DFT results

| Formula | Theory | Remark | Activation barrier from the adsorbed reactant [eV] |
|---|---|---|---|
| dissociation of adsorbed SiClF2 into SiClF* and F* on Si-terminated t-WSi2(112) (tetragonal) | rev-vdW-DF2 | this method missed its lab check; the surface itself rearranges | 0.35 |
| dissociation of adsorbed SiClF2 into SiClF* and F* on Si-terminated C54 TiSi2(111) | RPBE//rev-vdW-DF2 | - | 0.39 |